Compound & Symmetry & Case & Functional & Change in the relaxation volume on pairing [Å³] & Largest displacement of a host atom [Å] & Bader charge of Mg [e] & Shortest Mg-Cu distance [Å] & Displacement of Mg off the lattice site [Å] & Bader charge of S [e] \\
\hline
cubic copper (Cu) & Fm-3m, No. 225 & Mg-S complex formed by replacing two Cu atoms with one Mg and one S, 108-site supercell, pair separation 4.40 Å, lattice-site separation 4.37 Å, 2 common host neighbors & DFT-r2SCAN & 0.3 & 0.06 & 1.53 & 2.57 & 0.02 & -0.75 \\